Computed values

Within PET-MAD-S 1.6 (machine-learned potential), a neutral S vacancy in Zr2CS MAX phase (P63/mmc) (32-atom cell, from the pure elements) is found to have a defect formation energy of 4.4 eV.
Ga3Al3As5P (Cm, No. 8) was studied in PBE+D3(BJ) (remark: doubtful: it includes the strain energy of another functional's geometry), where its ΔE_mix vs. P1 GaAlAs2 and P1 GaAlP2 equals 6.974 meV per atom.
Within DFT-PBE, the (100) surface of Na4MgTe2Cl2 (I4/mmm, No. 139) (d_slab = 5.9 Å) is found to have a surface energy per unit area of 0.1 J m-2.
The (110) surface of fcc nickel (d_slab = 18.4 Å) was studied in DFT (r2SCAN), where its N(E) within ~0.2 eV of EF equals 1.197 states/eV per atom, its spin polarization near EF equals -74.06 % and its maximum local spin moment equals 0.909 μ_B.